compound; symmetry; method; remark; electron effective mass [m_e]
orthorhombic YGaCu2O4; Imm2, #44; DFT (PBEsol); -; 0.66
monoclinic W2S3Te; P2/m, #10; rev-vdW-DF2; -; 0.56
monoclinic Zn2SnGeN4; Pc, #7; DFT (r2SCAN); -; 0.14
monoclinic La4SiGeBr4; P2/m, #10; PBEsol+D3(BJ)+SOC; doubtful: the gap is so narrow that the bands may be inverted; 0.29